{"compound": "BaLaSbO5", "space_group": "P-1", "method": "r²SCAN", "D_calc [g cm⁻³]": 6.41, "decomposition energy (negative if stable) [meV atom⁻¹]": 55, "cohesive energy of the solid [eV per atom]": 5.55}
{"compound": "cobalt(II) sulfide (CoS)", "space_group": "P1", "system": "treated as non-magnetic", "method": "r2SCAN+rVV10", "D_calc [g cm⁻³]": 5.59, "cohesive energy of the solid [eV per atom]": 4.45, "DOS(E_F) [per eV per atom]": 0.389, "observed": "CoS (P63/mmc): density 5.95 g/cm³, cohesive energy 4.1 eV per atom"}
{"compound": "La2YTi2N6", "space_group": "I4/mmm", "method": "r²SCAN", "D_calc [g cm⁻³]": 5.94, "decomposition energy (negative if stable) [meV atom⁻¹]": 38, "cohesive energy of the solid [eV per atom]": 6.21, "DOS(E_F) [per eV per atom]": 0.26}
{"compound": "LiBa4MnWTeO12", "space_group": "Cm", "method": "r2SCAN+U", "D_calc [g cm⁻³]": 6.84, "decomposition energy (negative if stable) [meV atom⁻¹]": 9}